First-principles data

With HSE06, we obtain for a nearest-neighbor C_O–Ca_Ga pair in monoclinic Ga2O3 (in its lowest form at each charge) (remark: the pair may not be bound; the supercell may bias an open shell's anisotropy; not checked against measurements) a formation energy shift per percent of tensile biaxial (001) strain, q = -2, at E_F = E_V of -386 meV/% and a formation energy strain slope, uniaxial tension ∥ [100], q = -2, E_F − E_VBM = 0 of -104 meV/%.
Calculations on Pt_Al in alpha-Al2O3 (in its lowest form at each charge) with DD-r²SCAN (remark: the supercell may bias an open shell's anisotropy; not checked against measurements) yield a formation energy shift per percent of tensile biaxial (001) strain, q = -1, at E_F = E_V of -442 meV/% and a formation energy strain slope, uniaxial tension ∥ [100], q = -1, E_F − E_VBM = 0 of -156 meV/%.
Calculations on a nearest-neighbor Ca_Zr–Cl_O pair in monoclinic O2Zr (in its lowest form at each charge) with r2SCAN (remark: the supercell may bias an open shell's anisotropy; unreliable, as a carrier is only weakly bound; not checked against measurements) yield a formation energy shift per percent of tensile biaxial (001) strain, q = -2, at E_F = E_V of -426 meV/% and a formation energy strain slope, uniaxial tension ∥ [100], q = -2, E_F − E_VBM = 0 of -135 meV/%.
With DD-r²SCAN, we obtain for a nearest-neighbor Mg_Al–Si_Al pair in rhombohedral AlLaO3 (R-3c) (in its lowest form at each charge) (remark: rough, as the host's stress is far from linear; the supercell may bias an open shell's anisotropy; not checked against measurements) a formation energy shift per percent of tensile biaxial (001) strain, q = +1, at E_F = E_V of -105 meV/%, a minimum ∂E_form/∂ε over orientations, uniaxial tension along [100] with lateral relaxation, charge state +1, Fermi level at E_v of -29 meV/% and a max ∂E_form/∂ε for [100] uniaxial stress, tension positive, maximum taken over orientations, charge state q = +1, ε_F = VBM of -19 meV/%.
With r2SCAN, we obtain for C on O's site next to Lu on Hf's site in monoclinic HfO2 (P21/c) (in its lowest form at each charge) (remark: the supercell may bias an open shell's anisotropy; not checked against measurements) a formation energy shift per percent of tensile biaxial (001) strain, q = +2, at E_F = E_V of -132 meV/% and a formation energy strain slope, uniaxial tension ∥ [100], q = +2, E_F − E_VBM = 0 of -8 meV/%.
Calculations on Na on Ca's site next to Na on Ca's site in CaF2 (Fm-3m) (in its lowest form at each charge) with r2SCAN (remark: the supercell may bias an open shell's anisotropy; not checked against measurements) yield a lowest (most negative or least positive) strain derivative of the formation energy among defect orientations, (001) biaxial tension, charge state -1, Fermi level at the valence band maximum of -83 meV/%, a max. slope of formation energy vs. (001) biaxial tensile strain across orientational variants of the defect, q = -1, E_F = VBM of 0 meV/%, a minimum ∂E_form/∂ε over orientations, uniaxial tension along [110] with lateral relaxation, charge state -1, Fermi level at E_v of -22 meV/% and a max ∂E_form/∂ε for [110] uniaxial stress, tension positive, maximum taken over orientations, charge state q = -1, ε_F = VBM of 0 meV/%.